ωB97X-D3(BJ) predicts that the complex of WH4(O) with AlH2F formed when WH3(O)F and AlH3 exchange ligands in the gas phase (calculated as a singlet) has a O-Al Mayer bond order (additional bond between the two reactants) of 0.73 and a total Hirshfeld charge on the first reactant's atoms of -0.29 e.